r²SCAN+SOC gives TaCu2Al (P4mm, no. 99) a ΔE_f of -0.14 eV atom⁻¹.